DFT results

We ran DFT-HSE06 on orthorhombic InMn2C2 (#65) (remark: not the ground state; doubtful; without LO-TO splitting) and found that its top optical phonon is 974 cm-1.
When La2GaAl2Ge (P-6m2) (+0.5% biaxial strain in the (0001) plane) is calculated with DFT-r2SCAN (remark: without LO-TO splitting), the top optical phonon is 340 cm-1.
We ran PET-OMat-S (machine-learned potential) on monoclinic gadolinium disilicate (#12) (under an applied pressure of 10 GPa) (remark: without LO-TO splitting) and found that its top optical phonon is 1069 cm-1.
When monoclinic Pb2SrCs2Se4 (#12) (-1% isotropic strain within the (001) plane) is calculated with DFT-r2SCAN (remark: without LO-TO splitting), the top optical phonon is 179 cm-1.
When tetragonal ZnCa4 (#139) is calculated with DFT-PBEsol (remark: without LO-TO splitting), the top optical phonon is 178 cm-1.
When rhombohedral In2Sc2S (#166) (uniaxial [11-20] strain of -1.5%) is calculated with DFT-PBEsol (remark: without LO-TO splitting), the top optical phonon is 378 cm-1.
We ran DFT-r2SCAN on tetragonal InZnAgZr (#99) (remark: without LO-TO splitting) and found that its top optical phonon is 186 cm-1.
When trigonal Cu2Mg2Eu3P4 (#164) is calculated with DFT-r2SCAN (remark: without LO-TO splitting), the top optical phonon is 355 cm-1.
We ran DFT-PBEsol on monoclinic AuGeAs2 (#12) (remark: without LO-TO splitting) and found that its top optical phonon is 226 cm-1.
We ran PET-OMat-S+D3(BJ) (machine-learned potential) on monoclinic InZnCuSe3 (#8) (remark: without LO-TO splitting) and found that its top optical phonon is 230 cm-1.
When rhombohedral Al3Pt (#166) is calculated with DFT-PBEsol (remark: without LO-TO splitting), the top optical phonon is 363 cm-1.
When AlGa2PAs2 (I-4m2) (+3% uniaxial strain along [100]) is calculated with r2SCAN+D4 (remark: without LO-TO splitting), the top optical phonon is 390 cm-1.